Q: What does HSE06 give for the (100) surface plane of BaNiSnGe2 (I4mm, tetragonal) (4.6 Å film)?
A: The calculated band gap is 0.00 eV.

Task: estimate the PBEsol result for the (100) surface plane of NpFe2Si2 (I4/mmm, tetragonal) (7.8 Å film) (remark: doubtful).
Answer: net magnetic moment 0.30 μB/atom

Q: What does HSE06+D3(BJ) give for a substitutional As impurity at the Sb site in SrCdSbBr (R-3m, rhombohedral) (1 in 8) (remark: doubtful)?
A: The calculated widest gap near the Fermi level is 1.017 eV.

Q: What does r2SCAN give for CdZnSn2Sb4 (Ama2, orthorhombic)?
A: The density is 5.610 g/cm³, the mean distance to the nearest neighbour is 2.705 Å, the lattice constant a is 9.079 Å, the lattice constant b is 9.086 Å, the lattice constant c is 12.95 Å and the mean distance from Cd to its 4 nearest neighbours is 2.772 Å.

Task: estimate the r2SCAN+D3(BJ) result for an isolated sheet of WReSSe3 (Pmn21, orthorhombic) (2 layers).
Answer: calculated band gap 0.00 eV

Task: estimate the r2SCAN result for neutral Co on the S site in Cs2CoS2F (P-3m1, trigonal) (24-atom cell) (remark: doubtful).
Answer: mean outward shift of the defect site's first shell of neighbours 0.218 Å and largest shift of a host atom 0.332 Å

Q: What does HSE06 give for the (101) surface of Ta2VMo3 (P4/mmm) (11.9 Å film)?
A: The calculated band gap is 0.00 eV.

Q: What does r2SCAN give for Nb8Se3S (I4mm, tetragonal) (remark: doubtful: it includes the strain energy of another functional's geometry)?
A: The formation energy is -0.65 eV/atom.